Computed values

| formula | space group | system | theory | result |
|---|---|---|---|---|
| TiPt3Si4 | Pm | +1.5% biaxial strain in the (001) plane | PET-MAD-S 1.6 (machine-learned potential) | mean atomic volume 15 Å³/atom |
| Li3V3NbO8 | C2/m | -3% biaxial strain in the (001) plane | PBE+U | mean density of states in a window of roughly ±0.4 eV centred on E_F 0.121 states/eV per atom; spin polarization near the Fermi level -5.34 %; largest atomic spin magnetic moment 1.894 Bohr magnetons |